DFT results

GGA-PBEsol gives Mo<sub>4</sub>IrRh<sub>3</sub> (I4/mmm, no. 139) a longitudinal sound velocity v<sub>l</sub> (polycrystalline) of 6.469 km s⁻¹, an aggregate shear-wave velocity V<sub>S</sub> of 3.649 km s⁻¹ and a Debye temperature Θ<sub>D</sub> from the average sound velocity of 497.6 K. GGA-PBEsol predicts that Zn<sub>2</sub>PbGeP<sub>4</sub> (I-4, no. 82) has a longitudinal sound velocity v<sub>l</sub> (polycrystalline) of 4.977 km s⁻¹, an aggregate shear-wave velocity V<sub>S</sub> of 2.825 km s⁻¹ and a Debye temperature Θ<sub>D</sub> from the average sound velocity of 336.2 K.